hybrid DFT (HSE06) predicts that the (111) surface of CaF2-type N2U (film thickness 18.1 Å) has an electron affinity (EA) of 4.42 eV.

DFT (r2SCAN) gives the (100) surface of AgIBr2 (C2/m) (3.7 Å film) an electron affinity (EA) of 4.53 eV.

DFT (r2SCAN) gives the (100) surface of AcBLi2S4 (I-42m) (film thickness 12.6 Å) an electron affinity (EA) of 3.82 eV.

DFT (PBEsol) predicts that the (110) surface of Br5InTl4 (I4/m) (film thickness 7.3 Å) has an electron affinity (EA) of 2.81 eV.

DFT (PBEsol) gives the (110) surface of Ga2NP (Pmc2_1) (film thickness 12.1 Å) an electron affinity (EA) of 4.19 eV.

TASK predicts that the (010) surface of GaInS2 (P2_1/m) (film thickness 11.0 Å) has an electron affinity (EA) of 2.87 eV.

DFT (r2SCAN) predicts that the (001) surface of AgSe2Y (P2_12_12_1) (film thickness 6.8 Å) has an electron affinity (EA) of 3.91 eV.

HISS gives the (10-11) surface of α-quartz GeO2 (P3121) (10.3 Å film) an electron affinity (EA) of 6.02 eV.

PBEsol+D3(BJ) predicts that a (11-20)-cut slab of BrLi (~8 Å thick, outermost Br replaced by F) has an electron affinity (EA) of 1.48 eV.

DFT (r2SCAN) predicts that the (100) surface of Cu2InAlTe4 (I-4) (6.1 Å film) has an electron affinity (EA) of 3.99 eV.

hybrid DFT (HSE06) predicts that a 2D sheet of GaInTe2 has an electron affinity (EA) of 3.71 eV.

mTASK gives the (11-20) surface of PbSe (P6_3/mmc) (film thickness 6.3 Å) an electron affinity (EA) of 3.65 eV. Experiment gives PbSe (Fm-3m) an electron affinity of 4.2 eV.